DFT results

triclinic CuSeO4 (#2) / r2SCAN meta-GGA / root mean square displacement (RMSD) of O along the crystallographic a axis at 298 K: 0.122 angstrom / square root of the b-axis mean-square displacement of O at 298 K: 0.135 angstrom / u_rms,∥c(O, 298 K): 0.143 angstrom